{"formula": "charge-compensated Ba-doped tetragonal Hf₀.₅Zr₀.₅O₂ (P42/nmc) with Ba on 6.25% of cation sites and vacancies on 3.12% of O sites", "case": "epitaxial constraint: polar phase (001), biaxial strain 0%, orientation of lowest energy for this phase, 1 SQS, Hf₁₅Zr₁₅Ba₂O₆₂", "xc": "r2SCAN+rVV10", "remark": "this method missed its lab check; the tetragonal cell is distorted, and is tetragonal only on average", "energy relative to the polar orthorhombic Pca2_1 film [meV per formula unit]": 15.8}
{"formula": "inward phosphorus diffusion at WSi₂(112) (tetragonal phase, Si-terminated)", "case": "P at 1.2 at./nm², from its strongest binding site on the surface to its strongest within 2.15 Å below it", "xc": "RPBE + harmonic transition-state theory on rescaled rev-vdW-DF2 geometries and vibrations", "remark": "not checked against measurements; rough, as the saddle is mainly a motion of other atoms; the saddle leads to a state with a displaced host atom", "log₁₀[k(200 °C)/s⁻¹]": -37.4, "log₁₀[k(300 °C)/s⁻¹]": -28.7, "log₁₀[k(400 °C)/s⁻¹]": -22.5}
{"formula": "As vacancy near the interface of pseudomorphic In₀.₅Ga₀.₅As on InP(001)", "case": "at a depth of 0.8 Å in the In₀.₅Ga₀.₅As from interface 1, with 1 Ga + 3 In as nearest neighbors", "xc": "TASK", "remark": "one site in one model; not converged with the cell's size; the same calculation in HSE06 missed its lab check", "effective correlation energy U for defect charge q = -1 [eV]": 0.68, "effective correlation energy U for defect charge q = -2 [eV]": 0.06}
{"formula": "rock-salt MgO", "case": "boron-hydrogen pair (B(Mg)–Hᵢ), charge +1, spin 1/2, about Cs symmetry, nucleus: O with 5 Mg at 1.99 to 2.07 Å, 2.79 Å from the atom with the most spin, mean of 2 alike", "xc": "HSE06", "remark": "this charge is never the stable one", "¹⁷O HFC principal value Aii (lowest in magnitude) [MHz]": -15.2, "¹⁷O HFC principal value Aii (second largest in magnitude) [MHz]": -15.2, "¹⁷O HFC principal value Aii (greatest in magnitude) [MHz]": -28.1, "core-polarization contribution to the ¹⁷O isotropic hyperfine coupling constant [MHz]": 3.05}
{"formula": "uncovered, distorted (100) face of TaN in its cubic phase", "case": "W atom (bonded to 4 N, and to N of the surface) of intact adsorbed W(NtBu)2(NMe2)2, adsorption density 0.65 nm⁻²", "xc": "r2SCAN ΔSCF on r2SCAN+rVV10 geometries", "remark": "not checked against measurements; the thin slab distorts; the surface is metastable, as it has a lower form; the slab is probably too thin, so it may be 0.4 eV off; at best metastable, as a reacted form is lower; a bond of the surface opens; less sure for a transition metal in a compound", "core-level W 4f7/2 binding-energy shift (relative to W bonded to 4 N in gaseous W(NtBu)2(NMe2)2, after adding the adsorbate-free surface's work function) [eV]": -1.99, "initial-state part of the W 4f7/2 shift (relative to W bonded to 4 N in gaseous W(NtBu)2(NMe2)2, after adding the adsorbate-free surface's work function) [eV]": 0.64, "final-state (screening) part of the W 4f7/2 shift (relative to W bonded to 4 N in gaseous W(NtBu)2(NMe2)2, after adding the adsorbate-free surface's work function) [eV]": -2.63}
{"formula": "a-InGaO (In:Ga = 1:5)", "case": "O atom (bonded to 2 Ga at 1.82 to 1.85 Å), quenched, defect-free, sample ID 5", "xc": "LAK on r2SCAN geometries", "remark": "such values missed their lab check; a learned potential made the glass", "C_Q(¹⁷O) [MHz]": 5.44}
{"formula": "Ni3Si", "sg": "Pm-3m", "case": "dissolved Ca, rich limits set by the pure elements or spontaneous vacancies, ignoring other compounds", "xc": "r2SCAN", "remark": "this method missed its lab check; this route is in doubt", "Ni-rich equilibrium activation enthalpy of diffusion via V_Ni, with its most stable site as the zero of energy [eV]": 3.90, "Si-rich equilibrium activation enthalpy of diffusion via V_Ni, with its most stable site as the zero of energy [eV]": 1.67}
{"formula": "atomic H on Cp-precovered Ru(101̄5) (1.8 Cp/nm²)", "case": "periodic surface cell of 1.69 square nanometres", "xc": "optB88-vdW//rev-vdW-DF2", "remark": "the same calculation in rev-vdW-DF2 missed its lab check on clean surfaces", "E_f [reference species: H₂(g)] [eV]": -0.58}